crystal & space group & method & remark & me* [mₑ] \\
\hline
GaAsSe4 & No. 112 & DFT (LDA) & doubtful: it relaxed to a cell whose proportions differ from the given one's by over 8% & 0.57 \\